| formula | space group | case | theory | remark | ΔE relative to the Cmmm configuration [meV/atom] |
|---|---|---|---|---|---|
| W2TeO9 | Imma | Imma order with 44% unlike pairs | PBEsol | doubtful: it includes the strain energy of another functional's geometry | -7.752 |
| TiNb | No. 166 | - | rev-vdW-DF2 | doubtful: it includes the strain energy of another functional's geometry | 8.699 |
| HfTi3O8 | Immm | - | PBE0 | doubtful: it includes the strain energy of another functional's geometry | 1.967 |
| YInN2 | No. 123 | - | PET-OMAD-S (machine-learned potential) | - | 33.41 |